Al4 Fe5 Ga1(110) surface (P4/mmm, #123), film thickness 6.0 Å | PBEsol+DMFT | maximum PM-phase persistent d-shell moment: 1.449 μ_B | maximum short-time (τ = 0) d-shell moment: 2.120 μ_B | quasiparticle mass renormalization: 2.869
As1 In2 P1(010) surface (Pmn2₁, #31), film thickness 17.0 Å | rev-vdW-DF2 | calculated electronic band gap: 0.55 eV
Co3 Ni2 Pd1(11-20) surface (P3m1, #156), film thickness 6.3 Å | r²SCAN | density of states within about 0.2 eV of the Fermi energy: 0.845 states/eV per atom | spin polarisation near the Fermi level: -65.71 % | largest on-site spin moment: 2.171 μ_B
Al2 As2 Ga1 P1(001) surface (Immm, #71), film thickness 22.7 Å | GGA-PBEsol | density of states within about 0.2 eV of the Fermi energy: 0.393 states/eV per atom
Sb3AsSe6 (P21/m), Sn substituting for As, 1 in 4 | r²SCAN | calculated maximum gap around the Fermi energy: 0.448 eV | calculated gap between the highest occupied and lowest unoccupied levels: 0.000 eV
As1 S1 Sc2(11-20) surface (R-3m, #166), film thickness 13.1 Å | HLE17 | density of states within about 0.2 eV of the Fermi energy: 0.556 states/eV per atom
C3 Nb4 V2(10-10) surface (P31m, #157), film thickness 18.2 Å | GGA-PBEsol | density of states within about 0.2 eV of the Fermi energy: 0.634 states/eV per atom
CoO (P63mc), (10-10) surface, 9.3 Å film | r²SCAN (remark: not the ground state) | net spin moment: 1.42 μB per atom
Cu6 Pd1 Pt1 (P4/mmm, #123), neutral Pd vacancy (V(Pd)), supercell size: 32 atoms, reference: pure elements | HSE (remark: doubtful: it includes the strain energy of another functional's geometry) | formation energy: 1.85 eV
Fe1 Ni2 Pt1 (I4/mmm, #139), neutral antisite Ni on the Fe sublattice (Ni(Fe)) (site 2 of 2), cell size N_atoms = 48 | r²SCAN | density of states within about 0.4 eV of the Fermi energy: 0.628 states/eV per atom | spin polarisation near the Fermi level: -61.72 % | total spin magnetic moment of the cell: 59.4 μ_B | largest on-site spin moment: 3.358 μ_B
Ag2 Al4 Mo1 Nb1 (Pmm2, #25) | r²SCAN | a: 3.861 Å | lattice parameter b: 3.941 Å | lattice constant c: 8.483 Å
Ta2CoAl3 (P63/mmc), neutral Co vacancy, 36-atom cell | optPBE-vdW | density of states within about 0.4 eV of the Fermi energy: 0.722 states/eV per atom
Al1 C1 Cr2 (R3m, #160), vanadium incorporated on the Cr sublattice (site 2 of 2), 1 out of 14 | r²SCAN | a: 2.826 Å | lattice constant c: 19.05 Å | average distance from the impurity site to the 3 nearest atoms: 1.984 Å | relative change in mean atomic volume: 0.598 %
Al7 Ge1 Ti8 (Immm, #71), pair in the close arrangement | r2SCAN+SOC | density of states within about 0.4 eV of the Fermi energy: 0.741 states/eV per atom
Al2 Ge1 N4 Zn1 (I-42m, #121), P incorporated on the N sublattice (P(N)), 1 out of 20 | r²SCAN | a: 4.512 Å | lattice constant c: 8.822 Å | average distance from the impurity site to the 4 nearest atoms: 2.206 Å | relative change in mean atomic volume: 3.398 %
L12 Fe3Ga (Pm-3m), Ge substituting for Ga, 1 in 8 | r²SCAN | a: 3.640 Å | average distance from the impurity site to the 12 nearest atoms: 2.575 Å | relative change in mean atomic volume: -0.090 %